{"formula": "intermetallic NbMnRuIr", "sg": "F-43m, cubic", "case": "(110) facet, slab thickness = 4.4 Å", "xc": "HSE06", "magnetization M [μ_B/atom]": 1.07}